DFT results

When a (110) film of AlCu (ca. 14 Å thick, outermost aluminum exchanged for tin) is calculated with DFT (LDA), the mean density of states in a window of roughly ±0.2 eV centred on EF is 0.319 states/eV per atom. We ran BLYP on monoclinic Bi₃SbS₂Te₄ (010) (space group Cm, monoclinic) (slab thickness = 8.4 Å) (remark: doubtful: it includes the strain energy of another functional's geometry) and found that its specific surface energy is 0.18 J m⁻². We ran PBEsol+D3 on the (111) surface of Cs2SnI6 (space group Fm-3m) (6.7 Å film) and found that its electron affinity is 5.12 eV. When a sheet of 2H-GaS (3-layer stack) is calculated with r2SCAN+D3(BJ), the electron affinity is 3.93 eV.